Computed values

## rhombohedral Fe2Co2Al(0001) slab [R-3m]
r2SCAN meta-GGA results
workfunction: 4.1 eV

## rhombohedral Co3Al4(0001) slab [R-3m]
r2SCAN meta-GGA results
workfunction: 4.6 eV

## Fe2MnSi [F-43m], (110) surface
r2SCAN meta-GGA results
workfunction: 4.5 eV

## hexagonal Sc3Zr2In3(11-22) slab [P63/mcm]
r2SCAN meta-GGA results
workfunction: 3.7 eV

## YCu2Sn2 [P4/nmm], (111) surface
r2SCAN meta-GGA results
workfunction: 4.1 eV

## trigonal niobium hemicarbide(01-11) slab [P-3m1]
r2SCAN meta-GGA results
workfunction: 4.3 eV

## orthorhombic LaY2Te4(001) slab [Cmcm]
r2SCAN+rVV10 results
workfunction: 3.8 eV

## hexagonal Hf5Sn3(10-11) slab [P63/mcm]
r2SCAN+rVV10 results
workfunction: 3.8 eV

## monoclinic Ca8N5(111) slab [C2/m]
r2SCAN meta-GGA results
workfunction: 2.3 eV

## monoclinic Sc3ReO(100) slab [C2/m]
r2SCAN meta-GGA results
workfunction: 3.5 eV

## monoclinic Pd5Te2(20-1) slab [C2/m]
r2SCAN meta-GGA results
workfunction: 4.8 eV

## cubic BaBi3(221) slab [Pm-3m]
r2SCAN+rVV10 results
workfunction: 3.5 eV